DFT-r2SCAN predicts that Au substituting for Pd (site 3 of 3) in La2Pd4GaAs3 (C222) (1 in 12) has a unit-cell parameter a of 6.127 angstrom, a b-axis lattice constant of 6.149 angstrom, a lattice parameter c of 10.44 angstrom, a ⟨dNN⟩ (dopant site, 5-fold coordination) of 2.619 angstrom and a volume change per atom of 0.812 %.

DFT-r2SCAN predicts that substitutional Ni on the Ru site (NiRu) (8-fold site) in Ru4NbY3 (No. 123) (1 of 16 replaced) has a unit-cell parameter a of 3.299 angstrom, a lattice parameter c of 13.60 angstrom, a ⟨dNN⟩ (dopant site, 8-fold coordination) of 2.898 angstrom and a volume change per atom of -0.135 %.